Computed values

[DFT (PBEsol)] BaMn2C2 in I4/mmm: net magnetization = 0.38 μ_B/atom
[DFT (PBEsol)] Er1 K1 Te2(112̄0) in R3̄m, rhombohedral, d_slab = 4.4 Å: net magnetization = 0.74 μ_B/atom
[PBEsol+SOC] Mn2FeAs in F-43m, (110) surface, 4.0 Å film: net magnetization = 2.06 μ_B/atom
[DFT (r2SCAN)] RhCo3Pt in R3m: net magnetization = 1.35 μ_B/atom
[hybrid DFT (HSE06)] CuTa₂O₆ (copper(II) tantalate) in Imm2, orthorhombic, (100)-oriented surface, d_slab = 11.3 Å: net magnetization = 0.11 μ_B/atom
[optB86b-vdW] Fe1 Nb1 Ni2 in I4/mmm, tetragonal: net magnetization = 0.42 μ_B/atom
[DFT (r2SCAN)] Ga2 Mn2 Se5 in P3̄m1, trigonal, sheet, 1 layer thick (remark: not the ground state): net magnetization = 1.11 μ_B/atom
[DFT (PBEsol)] HfCrAl4 in Pmma, (001) surface, 13.1 Å film: net magnetization = 0.23 μ_B/atom
[DFT (PBEsol)] In3 Mg1 Pr1 Pt1 in Pmma, orthorhombic: net magnetization = 0.39 μ_B/atom
[DFT (PBEsol)] Br5 Cl1 Cs2 Ir1(100) in I4mm, tetragonal, d_slab = 7.4 Å: net magnetization = 0.11 μ_B/atom
[DFT (r2SCAN)] Ga3 Mn2 Ti1, (100) film, approximately 8 Å in thickness, {110}-oriented with respect to the parent tetragonal axes (remark: doubtful): net magnetization = 0.97 μ_B/atom
[BEEF-vdW] GdPdSb in P63mc: net magnetization = 2.33 μ_B/atom
[DFT (r2SCAN)] Cr1 Fe2 Pt9 in P4/mmm, tetragonal: net magnetization = 1.09 μ_B/atom
[HSE12s] As1 Au1 C2 Mn4(112̄0) in P6̄m2, hexagonal, d_slab = 4.4 Å: net magnetization = 1.92 μ_B/atom
[DFT (r2SCAN)] F6 Ga1 In1 Mn1(112̄0) in P312, trigonal, d_slab = 5.4 Å: net magnetization = 0.56 μ_B/atom
[HSE12s] Au1 Fe1 Zn1(001) in P4/nmm, tetragonal, d_slab = 9.5 Å: net magnetization = 1.03 μ_B/atom
[hybrid DFT (HSE06)] Ho1 K1 S2 in R3̄m, rhombohedral (remark: not the ground state): net magnetization = 1.00 μ_B/atom
[HISS] Fe1 Zn2 in Cmcm, orthorhombic: net magnetization = 0.89 μ_B/atom
[DFT (r2SCAN)] Ga1 Y1 Zn2, (10-10) film, thickness: approx. 7 Å, indexing: ordered cell, substitution: Gd for outermost Y: net magnetization = 0.93 μ_B/atom
[HSE12] Co1 Si2 Y2(010) in C2/m, monoclinic, d_slab = 6.1 Å: net magnetization = 0.32 μ_B/atom
[GAM] Co2 Fe2 Ge1, (0001) film, thickness: approx. 12 Å, indexing: ordered cell, substitution: Ni for outermost Fe: net magnetization = 1.41 μ_B/atom
[BEEF-vdW] Ag5 Al1 Co2 in P4mm, tetragonal: net magnetization = 0.22 μ_B/atom
[hybrid DFT (HSE06)] Rb2NaCrF6 in Fm-3m: net magnetization = 0.30 μ_B/atom
[HISS] Cr1 O6 Pd2 in C2/m, monoclinic, sheet, thickness of 2 layers: net magnetization = 0.22 μ_B/atom
[BLYP] Ru1 Ti3(110) in Fm3̄m, cubic, d_slab = 11.0 Å: net magnetization = 0.27 μ_B/atom
[hybrid DFT (HSE06)] Co1 Ge1 Ru1 Ti1 in F4̄3m, cubic: net magnetization = 0.25 μ_B/atom
[rev-vdW-DF2] MnFe2Ni4Ga in Amm2: net magnetization = 1.20 μ_B/atom
[DFT (PBEsol)] Fe5Co3B8 in Cm: net magnetization = 0.33 μ_B/atom
[hybrid DFT (HSE06)] Ce1 Cs1 S2 in R3̄m, rhombohedral: net magnetization = 0.25 μ_B/atom
[hybrid DFT (HSE06)] NpAsTe in P4/nmm: net magnetization = 1.14 μ_B/atom
[DFT (r2SCAN)] UWB4 in Cmmm (remark: doubtful): net magnetization = 0.31 μ_B/atom
[HSE12s] O6 Si2 V1 in C2/c, monoclinic: net magnetization = 0.11 μ_B/atom